| crystal | case | theory | remark | Ca-43 hyperfine principal value with the smallest modulus [MHz] | ⁴³Ca hyperfine tensor eigenvalue of intermediate absolute value [MHz] | ⁴³Ca hyperfine tensor eigenvalue of largest absolute value [MHz] |
|---|---|---|---|---|---|---|
| alpha-gallium nitride | Ca–Be complex (Ca_Ga–Be_Ga), charge -1, spin 1/2, about C1 symmetry, nucleus: Ca with 4 N at 2.20 to 2.25 Å, part of the defect, 2.25 Å from the atom with the most spin | HSE06 | the isotropic part lacks core polarization | -17.4 | -17.4 | -38.0 |